{"compound": "Pn-3m Ag2O(110) on R3m BaTiO3(11-20)", "method": "r2SCAN+rVV10", "work of separation [J m-2]": 1.03, "shortest distance across the interface [Å]": 2.19, "interface dipole potential step ΔV [eV]": 0.05}
{"compound": "LaGa2(10-12) on a barium peroxide (001) substrate", "method": "r2SCAN+rVV10", "remark": "this method failed a lab check: work of separation", "work of separation [J m-2]": 3.73}
{"compound": "CuBS2(103) on a SrMg2Bi2(10-11) substrate", "method": "r2SCAN+rVV10", "work of separation [J m-2]": 0.98, "shortest distance across the interface [Å]": 2.49, "interface dipole potential step ΔV [eV]": 0.78}
{"compound": "Pm-3m Mg3NF3(100) on P63/mmc InSe(0001)", "method": "r2SCAN+rVV10", "work of separation [J m-2]": 0.29, "shortest distance across the interface [Å]": 3.17, "interface dipole potential step ΔV [eV]": -0.33}